Calculated properties

formula; space group; theory; width of the transparency window above the lowest plasmon [eV]; width of the hyperbolic energy window [eV]; C* (CIE L*C*h); CIE L*; CIE a*; b*
rhombohedral In3SnO6; #146; r2SCAN+rVV10; 3.12; 0.00; 22; 15; 10; -19